DFT results

PBEsol on r²SCAN+rVV10 geometries gives the rutile phase of TiO2 ((001) epi film, biaxial strain -2%, SG P42/mnm, ideal rutile axes a ≤ b) (remark: this method missed its lab check) an optical permittivity along a of 7.61, an optical permittivity along b of 7.61 and an optical permittivity along c of 8.71.
PBEsol predicts that rutile TiO2 with 2 B for Ti and 1 O vacancy in 8 formula units (lowest arrangement found, stress-free, space group P1, the ideal rutile cell's axes a ≤ b) (remark: the same calculation in PBEsol on the r2SCAN+rVV10 structure missed its lab check; the rutile cell is probably only metastable) has an optical permittivity along a of 5.09, an optical permittivity along b of 4.92 and an optical permittivity along c of 6.44.
PBEsol on r²SCAN+rVV10 geometries gives a rocksalt MgO/CaO (001) superlattice (3/1 cation monolayers per period, no external stress, P4/mmm phase, a ≤ b in pseudocubic notation) (remark: this method missed its lab check) an optical permittivity along a of 3.51, an optical permittivity along b of 3.51 and an optical permittivity along c of 3.39.
LDA gives perovskite-phase CaZrO3 (film orientation (110), biaxial strain -2%, space group Pnma (No. 62), pseudocubic frame with a ≤ b) (remark: the same calculation in PBEsol on the r2SCAN+rVV10 structure missed its lab check) an optical permittivity along a of 4.74, an optical permittivity along b of 4.74 and an optical permittivity along c of 4.61.